Simulation summary

Compound, Symmetry, Functional, Remark, Electron effective mass [electron masses]
ZnAsS3, C2/m, r2SCAN+rVV10+SOC, doubtful, 0.54
K2Al2Po3Te, Fmm2, r2SCAN+SOC, -, 0.35
monoclinic I₅LiSn₂, "C2, No. 5", GGA-PBEsol, -, 0.20
tetragonal BaLa₄O₁₀SrZn₂, "I422, No. 97", GGA-PBEsol, -, 0.85
trigonal As₂Be₂Sr, "P-3m1, No. 164", LDA, doubtful, 0.39
monoclinic OSZn₂, "Pm, No. 6", r²SCAN, -, 0.19
KNaBaSn, F-43m, AM05, -, 0.11
orthorhombic AlGa₃O₁₀Sr₄, "Fmm2, No. 42", r2SCAN+rVV10, -, 0.29
Cs2Zn2SnTe4, C2/m, GGA-PBEsol, doubtful, 0.36
monoclinic AcK₂SbTe₄, "P2/m, No. 10", GGA-PBEsol, doubtful, 0.22
monoclinic AsBi₃P₂, "Cm, No. 8", r2SCAN+D3(BJ)-ATM, -, 0.21
trigonal Ga₅In₃P₈, "P3m1, No. 156", r²SCAN, -, 0.19
MgCd3Te2S2, Fmm2, HSEsol, -, 0.16
PbSc2GeO6, R3, HISS, -, 0.82
orthorhombic B₂CdO₄, "Cccm, No. 66", r2SCAN+D3(BJ), -, 0.51
tetragonal GaInLi₂Se₄, "I-4, No. 82", r2SCAN+D3(BJ), -, 0.26
trigonal Li₂S₃SeTa₂, "P3m1, No. 156", TASK, -, 0.53
tetragonal AlGaN₄Sc₂, "P4mm, No. 99", HLE17, doubtful, 0.33
orthorhombic Ca₂HgSSe₂, "Cmc2₁, No. 36", r²SCAN, -, 0.42
triclinic Ge₈PbSi₃, "P1, No. 1", r²SCAN, doubtful, 0.13
rhombohedral As₂Cu₃K₂Rb, "R-3m, No. 166", r2SCAN+D4, -, 0.35
trigonal AsBaHMg, "P3m1, No. 156", optB88-vdW, doubtful, 0.32
orthorhombic Ga₄S₄SeTe, "Imm2, No. 44", LDA, doubtful, 0.43
tetragonal CsKRb₂S₂, "P-4m2, No. 115", r²SCAN, -, 0.36
triclinic Br₅CaClV, "P1, No. 1", r2SCAN+rVV10, doubtful, 2.02
orthorhombic BIn₂P₃, "Imm2, No. 44", r²SCAN, -, 0.34
orthorhombic In₃N₅Sc₂, "Imm2, No. 44", r2SCAN+SOC, -, 0.27
RbZnSb, P-6m2, TASK, -, 0.09
K2SnCl6, P-3m1, r2SCAN+rVV10, -, 0.59
monoclinic Ag₂La₂S₅SeSr₂, "Cm, No. 8", GGA-PBEsol, -, 0.45
Ga3Al2P3Sb2, Imm2, GGA-PBEsol, -, 0.38
rhombohedral PbSe₂Zn, "R3m, No. 160", MS-PBEl, -, 0.25